Calculations on electrons in HfTiO4 [I-4m2] with r²SCAN + spin-orbit coupling yield a thermoelectric power at 600 K and a carrier density of 1e+18 cm⁻³ of -645 μV K⁻¹, a thermoelectric power at 600 K and a carrier density of 1e+19 cm⁻³ of -446 μV K⁻¹, a thermoelectric power at 600 K and a carrier density of 1e+20 cm⁻³ of -251 μV K⁻¹ and a thermoelectric power at 600 K and a carrier density of 1e+21 cm⁻³ of -73 μV K⁻¹.
Calculations on holes in BaGeO3 [P212121] with HSE06 + spin-orbit coupling (remark: The holes are so heavy that they may hop rather than move in bands, which the calculation assumes) yield a thermoelectric power at 600 K and a carrier density of 1e+18 cm⁻³ of 853 μV K⁻¹, a thermoelectric power at 600 K and a carrier density of 1e+19 cm⁻³ of 655 μV K⁻¹, a thermoelectric power at 600 K and a carrier density of 1e+20 cm⁻³ of 457 μV K⁻¹ and a thermoelectric power at 600 K and a carrier density of 1e+21 cm⁻³ of 259 μV K⁻¹.
With HSE06 + spin-orbit coupling, we obtain for hole carriers in MgGa2SiAs4 [I-42m] a thermoelectric power at 600 K and a carrier density of 1e+18 cm⁻³ of 577 μV K⁻¹, a thermoelectric power at 600 K and a carrier density of 1e+19 cm⁻³ of 382 μV K⁻¹, a thermoelectric power at 600 K and a carrier density of 1e+20 cm⁻³ of 208 μV K⁻¹ and a thermoelectric power at 600 K and a carrier density of 1e+21 cm⁻³ of 88 μV K⁻¹.
With r²SCAN + spin-orbit coupling, we obtain for hole carriers in HfGeSe [P4/nmm] (remark: The undoped crystal's own electrons and holes change the coefficient by 10 μV/K or more up to 10²⁰ per cm³ at 300 K, up to 10²¹ at 600 K and up to 10²¹ at 900 K, and the second set's often at heavier doping and lower temperature too. Those values hang on the overlap, and on giving electrons and holes the same relaxation time. r2SCAN can close a real gap. HSE06 gives these bands no gap) a thermoelectric power at 600 K and a carrier density of 1e+18 cm⁻³ of 20 μV K⁻¹, a thermoelectric power at 600 K and a carrier density of 1e+19 cm⁻³ of 22 μV K⁻¹, a thermoelectric power at 600 K and a carrier density of 1e+20 cm⁻³ of 38 μV K⁻¹ and a thermoelectric power at 600 K and a carrier density of 1e+21 cm⁻³ of 64 μV K⁻¹.
With r²SCAN + spin-orbit coupling, we obtain for electrons in the conduction band of C7H9N2NaO6 [P-1] (remark: The undoped crystal's own electrons and holes change the coefficient by 10 μV/K or more up to 10¹⁹ per cm³ at 900 K, and the second set's often at heavier doping and lower temperature too. Those values hang on the gap, and on giving electrons and holes the same relaxation time. r2SCAN usually makes a gap too narrow. HSE06 gives these bands a gap of 2.17 eV; The electrons are so heavy that they may hop rather than move in bands, which the calculation assumes) a thermoelectric power at 600 K and a carrier density of 1e+18 cm⁻³ of -795 μV K⁻¹, a thermoelectric power at 600 K and a carrier density of 1e+19 cm⁻³ of -596 μV K⁻¹, a thermoelectric power at 600 K and a carrier density of 1e+20 cm⁻³ of -398 μV K⁻¹ and a thermoelectric power at 600 K and a carrier density of 1e+21 cm⁻³ of -199 μV K⁻¹.
With r²SCAN + spin-orbit coupling, we obtain for electrons in BaAl2Te4 [P4/nbm] a thermoelectric power at 600 K and a carrier density of 1e+18 cm⁻³ of -444 μV K⁻¹, a thermoelectric power at 600 K and a carrier density of 1e+19 cm⁻³ of -252 μV K⁻¹ and a thermoelectric power at 600 K and a carrier density of 1e+20 cm⁻³ of -108 μV K⁻¹.
With HSE06 + spin-orbit coupling, we obtain for hole carriers in La3SbO7 [Cmcm] a thermoelectric power at 600 K and a carrier density of 1e+18 cm⁻³ of 699 μV K⁻¹, a thermoelectric power at 600 K and a carrier density of 1e+19 cm⁻³ of 500 μV K⁻¹, a thermoelectric power at 600 K and a carrier density of 1e+20 cm⁻³ of 305 μV K⁻¹ and a thermoelectric power at 600 K and a carrier density of 1e+21 cm⁻³ of 128 μV K⁻¹.
Calculations on holes in TlC4O2F2 [P-1] with r²SCAN + spin-orbit coupling yield a thermoelectric power at 600 K and a carrier density of 1e+18 cm⁻³ of 782 μV K⁻¹, a thermoelectric power at 600 K and a carrier density of 1e+19 cm⁻³ of 584 μV K⁻¹, a thermoelectric power at 600 K and a carrier density of 1e+20 cm⁻³ of 386 μV K⁻¹ and a thermoelectric power at 600 K and a carrier density of 1e+21 cm⁻³ of 194 μV K⁻¹.
With r²SCAN + spin-orbit coupling, we obtain for hole carriers in SrBiO3 [R3] (remark: The holes are so heavy that they may hop rather than move in bands, which the calculation assumes) a thermoelectric power at 600 K and a carrier density of 1e+18 cm⁻³ of 854 μV K⁻¹, a thermoelectric power at 600 K and a carrier density of 1e+19 cm⁻³ of 656 μV K⁻¹, a thermoelectric power at 600 K and a carrier density of 1e+20 cm⁻³ of 457 μV K⁻¹ and a thermoelectric power at 600 K and a carrier density of 1e+21 cm⁻³ of 255 μV K⁻¹.
With r²SCAN + spin-orbit coupling, we obtain for electrons in the conduction band of zinc monoselenide [R3m] a thermoelectric power at 600 K and a carrier density of 1e+18 cm⁻³ of -324 μV K⁻¹, a thermoelectric power at 600 K and a carrier density of 1e+19 cm⁻³ of -146 μV K⁻¹ and a thermoelectric power at 600 K and a carrier density of 1e+20 cm⁻³ of -46 μV K⁻¹.
With HSE06 + spin-orbit coupling, we obtain for hole carriers in IrGeP [Pmn21] a thermoelectric power at 600 K and a carrier density of 1e+18 cm⁻³ of 433 μV K⁻¹, a thermoelectric power at 600 K and a carrier density of 1e+19 cm⁻³ of 335 μV K⁻¹, a thermoelectric power at 600 K and a carrier density of 1e+20 cm⁻³ of 208 μV K⁻¹ and a thermoelectric power at 600 K and a carrier density of 1e+21 cm⁻³ of 120 μV K⁻¹.
Calculations on hole carriers in KGaH2 [Cmcm] with r²SCAN + spin-orbit coupling yield a thermoelectric power at 600 K and a carrier density of 1e+18 cm⁻³ of 677 μV K⁻¹, a thermoelectric power at 600 K and a carrier density of 1e+19 cm⁻³ of 478 μV K⁻¹, a thermoelectric power at 600 K and a carrier density of 1e+20 cm⁻³ of 279 μV K⁻¹ and a thermoelectric power at 600 K and a carrier density of 1e+21 cm⁻³ of 67 μV K⁻¹.
Calculations on holes in CaMg2As2 [P-3m1] with HSE06 + spin-orbit coupling yield a thermoelectric power at 600 K and a carrier density of 1e+18 cm⁻³ of 524 μV K⁻¹, a thermoelectric power at 600 K and a carrier density of 1e+19 cm⁻³ of 330 μV K⁻¹, a thermoelectric power at 600 K and a carrier density of 1e+20 cm⁻³ of 167 μV K⁻¹ and a thermoelectric power at 600 K and a carrier density of 1e+21 cm⁻³ of 75 μV K⁻¹.
Calculations on electrons in the conduction band of Ca4Nb2O9 [P21/c] with r²SCAN + spin-orbit coupling yield a thermoelectric power at 600 K and a carrier density of 1e+18 cm⁻³ of -705 μV K⁻¹, a thermoelectric power at 600 K and a carrier density of 1e+19 cm⁻³ of -507 μV K⁻¹, a thermoelectric power at 600 K and a carrier density of 1e+20 cm⁻³ of -313 μV K⁻¹ and a thermoelectric power at 600 K and a carrier density of 1e+21 cm⁻³ of -135 μV K⁻¹.
With r²SCAN + spin-orbit coupling, we obtain for hole carriers in CaAl2Te4 [P4/nbm] a thermoelectric power at 600 K and a carrier density of 1e+18 cm⁻³ of 628 μV K⁻¹, a thermoelectric power at 600 K and a carrier density of 1e+19 cm⁻³ of 430 μV K⁻¹, a thermoelectric power at 600 K and a carrier density of 1e+20 cm⁻³ of 236 μV K⁻¹ and a thermoelectric power at 600 K and a carrier density of 1e+21 cm⁻³ of 83 μV K⁻¹.
Calculations on hole carriers in CaLa4Cu6S10 [P-1] with HSE06 + spin-orbit coupling yield a thermoelectric power at 600 K and a carrier density of 1e+18 cm⁻³ of 600 μV K⁻¹, a thermoelectric power at 600 K and a carrier density of 1e+19 cm⁻³ of 404 μV K⁻¹, a thermoelectric power at 600 K and a carrier density of 1e+20 cm⁻³ of 220 μV K⁻¹ and a thermoelectric power at 600 K and a carrier density of 1e+21 cm⁻³ of 79 μV K⁻¹.
Calculations on holes in YIrSi3 [I4mm] with r²SCAN + spin-orbit coupling (remark: The undoped crystal's own electrons and holes change the coefficient by 10 μV/K or more up to 10²¹ per cm³ at 300 K, up to 10²¹ at 600 K and up to 10²¹ at 900 K, and the second set's often at heavier doping and lower temperature too. Those values hang on the overlap, and on giving electrons and holes the same relaxation time. HSE06 gives these bands no gap) yield a thermoelectric power at 600 K and a carrier density of 1e+18 cm⁻³ of 3 μV K⁻¹, a thermoelectric power at 600 K and a carrier density of 1e+19 cm⁻³ of 3 μV K⁻¹, a thermoelectric power at 600 K and a carrier density of 1e+20 cm⁻³ of 3 μV K⁻¹ and a thermoelectric power at 600 K and a carrier density of 1e+21 cm⁻³ of 4 μV K⁻¹.
Calculations on hole carriers in AlPSe4 [P-42c] with r²SCAN + spin-orbit coupling yield a thermoelectric power at 600 K and a carrier density of 1e+18 cm⁻³ of 607 μV K⁻¹, a thermoelectric power at 600 K and a carrier density of 1e+19 cm⁻³ of 410 μV K⁻¹, a thermoelectric power at 600 K and a carrier density of 1e+20 cm⁻³ of 226 μV K⁻¹ and a thermoelectric power at 600 K and a carrier density of 1e+21 cm⁻³ of 93 μV K⁻¹.
Calculations on hole carriers in InGeTe3 [P-31m] with HSE06 + spin-orbit coupling yield a thermoelectric power at 600 K and a carrier density of 1e+18 cm⁻³ of 515 μV K⁻¹, a thermoelectric power at 600 K and a carrier density of 1e+19 cm⁻³ of 326 μV K⁻¹, a thermoelectric power at 600 K and a carrier density of 1e+20 cm⁻³ of 189 μV K⁻¹ and a thermoelectric power at 600 K and a carrier density of 1e+21 cm⁻³ of 96 μV K⁻¹.
With HSE06 + spin-orbit coupling, we obtain for hole carriers in SrTi2O5 [Cmcm] a thermoelectric power at 600 K and a carrier density of 1e+18 cm⁻³ of 702 μV K⁻¹, a thermoelectric power at 600 K and a carrier density of 1e+19 cm⁻³ of 504 μV K⁻¹, a thermoelectric power at 600 K and a carrier density of 1e+20 cm⁻³ of 306 μV K⁻¹ and a thermoelectric power at 600 K and a carrier density of 1e+21 cm⁻³ of 125 μV K⁻¹.
Calculations on electrons in the conduction band of Cs3As5O9 [P31m] with r²SCAN + spin-orbit coupling yield a thermoelectric power at 600 K and a carrier density of 1e+18 cm⁻³ of -539 μV K⁻¹, a thermoelectric power at 600 K and a carrier density of 1e+19 cm⁻³ of -342 μV K⁻¹, a thermoelectric power at 600 K and a carrier density of 1e+20 cm⁻³ of -160 μV K⁻¹ and a thermoelectric power at 600 K and a carrier density of 1e+21 cm⁻³ of -53 μV K⁻¹.
With HSE06 + spin-orbit coupling, we obtain for holes in defect chalcopyrite ZnGa2Te4 [I-4] a thermoelectric power at 600 K and a carrier density of 1e+18 cm⁻³ of 556 μV K⁻¹, a thermoelectric power at 600 K and a carrier density of 1e+19 cm⁻³ of 361 μV K⁻¹, a thermoelectric power at 600 K and a carrier density of 1e+20 cm⁻³ of 182 μV K⁻¹ and a thermoelectric power at 600 K and a carrier density of 1e+21 cm⁻³ of 63 μV K⁻¹.
With HSE06 + spin-orbit coupling, we obtain for electrons in the conduction band of Cu2CdSnTe2Se2 [Fmm2] a thermoelectric power at 600 K and a carrier density of 1e+18 cm⁻³ of -363 μV K⁻¹, a thermoelectric power at 600 K and a carrier density of 1e+19 cm⁻³ of -211 μV K⁻¹ and a thermoelectric power at 600 K and a carrier density of 1e+20 cm⁻³ of -80 μV K⁻¹.
Calculations on electrons in the conduction band of sodium lanthanum double sulfate [P-1] with r²SCAN + spin-orbit coupling (remark: The electrons are so heavy that they may hop rather than move in bands, which the calculation assumes) yield a thermoelectric power at 600 K and a carrier density of 1e+18 cm⁻³ of -899 μV K⁻¹, a thermoelectric power at 600 K and a carrier density of 1e+19 cm⁻³ of -700 μV K⁻¹, a thermoelectric power at 600 K and a carrier density of 1e+20 cm⁻³ of -502 μV K⁻¹ and a thermoelectric power at 600 K and a carrier density of 1e+21 cm⁻³ of -302 μV K⁻¹.